DFT results

ZB InP, Tc replacing In (Tc_In), minimum-energy configuration at every charge state | r2SCAN | V_rel (q = +1, E_F = VBM) -12.3 Å3 | relaxation volume in charge state +1 with the Fermi level at the conduction band minimum 1.4 Å3 | dΔE_f/dε for (001) in-plane biaxial strain (positive in tension), q = +1, ε_F = 0 at the VBM 48 meV/% | rate of change of formation energy with axial tensile strain, stress applied along [110] only, charge +1, electron chemical potential at the valence band maximum 24 meV/%
4H-SiC (space group P6₃mc, no. 186), Sc–H complex (Sc_Si–Hᵢ), minimum-energy configuration at every charge state | DD-r2SCAN (remark: not checked against measurements) | V_rel (q = -2, E_F = VBM) 12.7 Å3 | relaxation volume in charge state -2 with the Fermi level at the conduction band minimum 11.7 Å3 | dΔE_f/dε for (001) in-plane biaxial strain (positive in tension), q = -2, ε_F = 0 at the VBM -311 meV/% | strain derivative of the defect formation energy for uniaxial stress along [100] (tensile strain positive), charge state -2, E_F at the VBM, minimum over defect orientations -126 meV/% | upper limit over orientations of the formation energy vs. tensile strain slope, uniaxial stress along [100], charge -2, Fermi energy at the valence band edge -120 meV/%
hexagonal GaN, Ge–Mn complex (Ge_Ga–Mn_Ga), minimum-energy configuration at every charge state | r2SCAN (remark: the pair may not be bound; not checked against measurements) | V_rel (q = +2, E_F = VBM) 0.2 Å3 | relaxation volume in charge state +2 with the Fermi level at the conduction band minimum 11.6 Å3 | dΔE_f/dε for (001) in-plane biaxial strain (positive in tension), q = +2, ε_F = 0 at the VBM -99 meV/% | strain derivative of the defect formation energy for uniaxial stress along [100] (tensile strain positive), charge state +2, E_F at the VBM, minimum over defect orientations -72 meV/% | upper limit over orientations of the formation energy vs. tensile strain slope, uniaxial stress along [100], charge +2, Fermi energy at the valence band edge -3 meV/%
zinc-blende GaP (space group F-43m), interstitial Ni, in the lowest form on its migration path | PBEsol (remark: not checked against measurements) | V_rel (q = 0) 5.1 Å3
monoclinic HfO₂ (space group P2₁/c, no. 14), Nb–S complex (Nb_Hf–S_O), minimum-energy configuration at every charge state | DD-r2SCAN (remark: not checked against measurements) | V_rel (q = +1, E_F = VBM) -1.3 Å3 | relaxation volume in charge state +1 with the Fermi level at the conduction band minimum -0.1 Å3 | dΔE_f/dε for (001) in-plane biaxial strain (positive in tension), q = +1, ε_F = 0 at the VBM -191 meV/% | rate of change of formation energy with axial tensile strain, stress applied along [100] only, charge +1, electron chemical potential at the valence band maximum 53 meV/%
HfZrO4 (space group Pc), Ta on Hf's site next to interstitial O, an ordered alloy, in its lowest form at each charge | DD-r2SCAN (remark: not checked against measurements) | V_rel (q = +1, E_F = VBM) 2.5 Å3 | relaxation volume in charge state +1 with the Fermi level at the conduction band minimum 4.6 Å3 | dΔE_f/dε for (001) in-plane biaxial strain (positive in tension), q = +1, ε_F = 0 at the VBM 41 meV/% | rate of change of formation energy with axial tensile strain, stress applied along [100] only, charge +1, electron chemical potential at the valence band maximum -26 meV/%
BN (space group F-43m), interstitial Ni, in the lowest form on its migration path | r2SCAN (remark: a rival form or path lies close; not checked against measurements) | V_rel (q = +2, E_F = VBM) 14.4 Å3 | relaxation volume in charge state +2 with the Fermi level at the conduction band minimum 15.5 Å3
fluorite CaF₂, La–F complex (La_Ca–Fᵢ), minimum-energy configuration at every charge state | r2SCAN (remark: not checked against measurements) | V_rel (q = +1, E_F = VBM) 16.2 Å3 | relaxation volume in charge state +1 with the Fermi level at the conduction band minimum 26.9 Å3
cubic GaAs, Si–H complex (Si_As–Hᵢ), minimum-energy configuration at every charge state | HSE06 | V_rel (q = 0) 9.3 Å3 | dE_f/dε for biaxial strain in the (001) plane, tension positive, q = 0 -48 meV/% | dE_f/dε for uniaxial stress ∥ [110] (ε > 0 in tension, q = 0, min. over orientations) -34 meV/% | strain sensitivity of the defect formation energy under [110] uniaxial tensile stress, signed maximum over orientations (q = 0) -13 meV/%
wurtzite AlN, Li–Mg complex (Li_Al–Mg_Al), minimum-energy configuration at every charge state | r2SCAN (remark: the pair may not be bound; not checked against measurements) | V_rel (q = -2, E_F = VBM) 8.5 Å3 | relaxation volume in charge state -2 with the Fermi level at the conduction band minimum -5.0 Å3 | dΔE_f/dε for (001) in-plane biaxial strain (positive in tension), q = -2, ε_F = 0 at the VBM -468 meV/% | strain derivative of the defect formation energy for uniaxial stress along [100] (tensile strain positive), charge state -2, E_F at the VBM, minimum over defect orientations -169 meV/% | upper limit over orientations of the formation energy vs. tensile strain slope, uniaxial stress along [100], charge -2, Fermi energy at the valence band edge -166 meV/%
low quartz (SiO₂), P–S complex (P_Si–S_O), minimum-energy configuration at every charge state | HSE06 (remark: not checked against measurements) | V_rel (q = +1, E_F = VBM) 7.4 Å3 | relaxation volume in charge state +1 with the Fermi level at the conduction band minimum 24.2 Å3 | dΔE_f/dε for (001) in-plane biaxial strain (positive in tension), q = +1, ε_F = 0 at the VBM -27 meV/% | strain derivative of the defect formation energy for uniaxial stress along [100] (tensile strain positive), charge state +1, E_F at the VBM, minimum over defect orientations -33 meV/% | upper limit over orientations of the formation energy vs. tensile strain slope, uniaxial stress along [100], charge +1, Fermi energy at the valence band edge 14 meV/%
hexagonal La₂O₃, F–Hf complex (F_O–Hf_La), minimum-energy configuration at every charge state | DD-r2SCAN (remark: not checked against measurements) | V_rel (q = +2, E_F = VBM) -6.4 Å3 | relaxation volume in charge state +2 with the Fermi level at the conduction band minimum -5.4 Å3 | dΔE_f/dε for (001) in-plane biaxial strain (positive in tension), q = +2, ε_F = 0 at the VBM 99 meV/% | strain derivative of the defect formation energy for uniaxial stress along [100] (tensile strain positive), charge state +2, E_F at the VBM, minimum over defect orientations 0 meV/% | upper limit over orientations of the formation energy vs. tensile strain slope, uniaxial stress along [100], charge +2, Fermi energy at the valence band edge 57 meV/%